Task: estimate the HSE result for interstitial H near the interface of nitrided SiO2 on 4H-SiC(11-20) (within amorphous SiO2, 2.1 Å off interface 1, attached to 1 N in charge state q = +1, to 1 Si in charge state q = -1) (remark: one site in one model; its rebonding leaves an atom further out short of a bond; its depth differs with its charge; this method missed its lab check).
Answer: effective correlation energy U (charge 0) -1.99 eV

Q: What does r²SCAN give for P substituting for Si near the interface of SiO2 on Si3N4 (0.9 Å from interface 2 in a-SiO2, coordinated by 1 N and 3 O) (remark: one site in one model; the same calculation in HSE06 missed its lab check)?
A: The effective correlation energy U (charge 0) is -0.14 eV.